Relaxed structures from a DFT study of the reaction SiHCl3* → SiHCl2* + Cl* on Si-terminated IrSi(011) (axes b < a < c) precovered with 7.6 Cl per nm²

They can include metastable forms and reference structures, such as a clean host or a free molecule. Learned potentials proposed many of the starting structures, and made any amorphous part.

A slab (Cl12Ir48Si48), relaxed in rev-vdW-DF2 with the first 48 atoms held:
108
Lattice="13.176 0 0 -5.5698 11.9409 0 0 0 25" pbc="T T F"
Si 6.923 2.416 6
Si -0.296 2.818 6
Si 2.237 5.401 6
Si 8.194 5.803 6
Si -2.449 8.386 6
Si 3.507 8.788 6
Si 6.04 11.371 6
Si -1.179 11.774 6
Ir 0.398 0.6 6.788
Ir 4.62 2.107 6.788
Ir 8.888 3.585 6.788
Ir -0.066 5.092 6.788
Ir 4.201 6.571 6.788
Ir 8.423 8.078 6.788
Ir -0.485 9.556 6.788
Ir 3.737 11.063 6.788
Ir 6.696 0.194 7.05
Ir 10.963 1.672 7.05
Ir 2.009 3.179 7.05
Ir 6.277 4.657 7.05
Ir -2.677 6.164 7.05
Ir 1.59 7.643 7.05
Ir 5.812 9.15 7.05
Ir -3.096 10.628 7.05
Si 2.703 0.961 7.837
Si 8.66 1.364 7.837
Si 11.193 3.947 7.837
Si 3.973 4.349 7.837
Si 6.506 6.932 7.837
Si -0.713 7.334 7.837
Si 1.82 9.917 7.837
Si 7.777 10.319 7.837
Si 12.434 0.724 8.916
Si 5.215 1.126 8.916
Si 7.747 3.709 8.916
Si 0.528 4.111 8.916
Si 3.061 6.694 8.916
Si 9.018 7.096 8.916
Si -1.625 9.68 8.916
Si 4.331 10.082 8.916
Ir 10.131 0.415 9.704
Ir 1.222 1.894 9.704
Ir 5.444 3.401 9.704
Ir 9.712 4.879 9.704
Ir 0.758 6.386 9.704
Ir 5.025 7.864 9.704
Ir -3.929 9.371 9.704
Ir 0.339 10.849 9.704
Ir 2.845 4.487 9.89
Ir 2.441 8.954 9.901
Ir -2.244 11.929 9.889
Ir 7.531 1.509 9.969
Ir -1.378 2.98 9.953
Ir 7.124 5.985 9.995
Ir -1.853 7.481 9.965
Ir 6.65 10.485 10.018
Si 3.533 2.252 10.72
Si -1.187 5.278 10.732
Si 0.167 8.619 10.715
Si -4.492 11.603 10.736
Si 9.512 2.662 10.762
Si 4.831 5.628 10.754
Si 7.31 8.277 10.781
Si 2.62 11.217 10.782
Si 6.076 2.499 11.833
Si 8.641 5.097 11.839
Si 5.159 11.419 11.836
Si 0.128 2.085 11.857
Si 1.463 5.449 11.857
Si 3.951 8.063 11.876
Si -3.283 8.521 11.891
Si -0.777 11.023 11.867
Ir 2.142 3.228 12.438
Ir 1.628 7.77 12.498
Ir 6.755 0.281 12.576
Ir 10.992 1.774 12.554
Ir 6.342 4.762 12.605
Ir -3.086 10.831 12.56
Ir -0.512 4.297 12.717
Ir -2.584 6.272 12.653
Ir -0.991 8.814 12.719
Ir 5.885 9.236 12.671
Ir 4.166 1.369 12.844
Ir 8.408 2.855 12.835
Ir 3.711 5.825 12.759
Ir 7.964 7.321 12.82
Ir 7.45 11.775 12.754
Ir 3.258 10.324 12.876
Si -0.233 6.564 13.4
Si 1.872 1.035 13.625
Si 10.433 3.941 13.636
Si 8.943 0.656 13.707
Si 4.223 3.636 13.664
Si 5.686 6.923 13.676
Si 8.219 9.634 13.66
Si 1 9.827 13.665
Cl 5.504 0.58 14.715
Cl 11.822 0.769 14.663
Cl 7.136 3.786 14.724
Cl 9.364 6.632 14.742
Cl 4.651 9.603 14.774
Cl 1.749 1.2 15.679
Cl 4.02 3.805 15.713
Cl 10.684 3.861 15.694
Cl 5.765 6.817 15.743
Cl 0.943 9.629 15.731
Cl 8.343 9.668 15.722
Cl 8.813 0.698 15.774
